Calculated properties

In2AlGaO6 in Cm
functional: PBEsol
mixing energy relative to InGaO₃ and InAlO₃ in the C2/m structure: 3.743 meV per atom